compound, method, formation energy from the elements [eV per atom], experiment
3C-aluminum nitride, PBEsol, -1.50, AlN (P63mc): formation enthalpy -318 kJ/mol (298.15 K)